With DFT-r2SCAN, we obtain for an In atom (bonded to 6 O; to 5 O without the defect; 2.03 Å from the defect) at an O vacancy (charge +2; the missing O was bonded to 4 In; nearest metals In at 2.0 Å, In at 2.2 Å, In at 2.3 Å, In at 2.3 Å and Ga at 3.4 Å) in a-In–Ga–Zn–O with cation ratio In:Ga:Zn = 10:1:1 (remark: not checked against measurements; a learned potential made the glass; without the cell's charged background, about 0.2 eV higher per unit of positive charge; with the core hole its sign may differ) an initial-state In 1s core-level binding energy shift relative to the In average in the defect-free film of 0.20 eV and an initial-state In 1s core-level shift (CLS) from the same atom's binding energy in the pristine structure of -0.05 eV. With DFT-r2SCAN, we obtain for an In atom (bonded to 6 O; 3.63 Å from the defect) at an O vacancy (charge 0; the missing O was bonded to 3 In and 1 Ga; nearest metals Ga at 1.6 Å, In at 1.8 Å, In at 2.6 Å, In at 2.7 Å and Ga at 3.2 Å) in a-In–Ga–Zn–O with cation ratio In:Ga:Zn = 1:4:1 (remark: not checked against measurements; a learned potential made the glass; with the core hole its sign may differ) an initial-state In 1s core-level binding energy shift relative to the In average in the defect-free film of 0.44 eV and an initial-state In 1s core-level shift (CLS) from the same atom's binding energy in the pristine structure of 0.05 eV. Calculations on an In atom (bonded to 6 O; 3.54 Å from the defect) at interstitial H (charge -1; as H on metal; nearest metals Ga at 1.7 Å, Zn at 1.8 Å, Ga at 2.7 Å, Ga at 3.1 Å and In at 3.2 Å) in amorphous In-Ga-Zn oxide (In:Ga:Zn = 2:3:1) with DFT-r2SCAN (remark: not checked against measurements; a learned potential made the glass; usually not the lowest form at this charge; without the cell's charged background, about 0.2 eV higher per unit of positive charge; with the core hole its sign may differ) yield an initial-state In 1s core-level binding energy shift relative to the In average in the defect-free film of -0.35 eV and an initial-state In 1s core-level shift (CLS) from the same atom's binding energy in the pristine structure of 0.02 eV. With DFT-r2SCAN, we obtain for an In atom (with a share of the trapped electrons; neighbours O at 2.06, 2.09, 2.11 and 2.25 Å; nearest metal In at 2.85 Å; 6.52 Å from the defect) at interstitial H (charge -1; as a hydroxyl; nearest metals In at 2.5 Å, In at 2.5 Å, In at 2.6 Å, In at 2.8 Å and In at 3.2 Å) in amorphous In-Ga oxide (In:Ga = 3:1) (remark: not checked against measurements; a learned potential made the glass; metals trap two of the electrons, and in HSE06 such forms are almost never as stable as charge +1; includes a lasting rearrangement of the glass; without the cell's charged background, about 0.2 eV higher per unit of positive charge; with the core hole its sign may differ) an initial-state In 1s core-level binding energy shift relative to the In average in the defect-free film of 0.05 eV and an initial-state In 1s core-level shift (CLS) from the same atom's binding energy in the pristine structure of 0.25 eV.